DFT results

## clean TiN (100) facet, reaction RuO4 → RuO3* + O* at a full inhibitor layer of CF3COOH (bound by CF3COOH → C2O2F3* + ½ H2; 5.6 per nm²), 1.78 nm² supercell, gas pressure 10 Pa
transition-state theory on r2SCAN+rVV10 results
remark: not checked against measurements; from a constrained structure, not a true saddle; other bonds change too; the inhibitors move aside, over an unknown barrier; the top is only an upper limit; the top may be a constrained point on the way into the layer; with estimated vibrations
log10 of the reverse rate constant in s⁻¹ (250 °C): -1.1